r²SCAN predicts that BaCaSi (Pnma, No. 62) (gap: own, wavelength: 589, thickness: 500) has a Δn at 589 nm of 0.502.
r2SCAN+D4 predicts that Bi4Cl3F (Cm) has a magnetic moment of 0.0 Bohr magnetons per atom.
r2SCAN+rVV10 gives K2AgNbS4 (Fddd, No. 70) a density of 3.14 g/cm3, a formation energy with respect to competing phases of -5 meV atom⁻¹ and a cohesive energy of 4.17 eV atom⁻¹.
HSE predicts that cubic perovskite CsHgCl3 has a computed direct band gap of 1.92 eV and a computed band gap with SOC of 0.46 eV.